First-principles data

At the r2SCAN, an upper bound level, Zr<sub>2</sub>CeO<sub>6</sub> (#29) shows a barrier to reversing the polarisation of 5.8 meV per atom.